When NbTi4Zr2N7 (Immm, #71) is calculated with mBEEF, the density of states within about 0.4 eV of the Fermi level is 0.412 states/eV per atom.

When Cu3AsSSe3 (Cm, #8) is calculated with GGA-PBEsol, the density of states within about 0.4 eV of the Fermi level is 0.374 states/eV per atom.

When the (110) surface of VWGeSi3 (P4mm) (6.8 Å film) is calculated with r²SCAN, the mean distance to the nearest neighbour is 2.496 Å, the distance between the film's outermost nuclei is 4.998 Å and the shortest distance between two atoms is 2.402 Å.

When a (110) thin film of Al5Cu2Ni2Ru (~8 Å thick, indexed on the ordered crystal's axes, outermost Al replaced by Pt) is calculated with HSE12s, the theoretical band gap is 0.00 eV.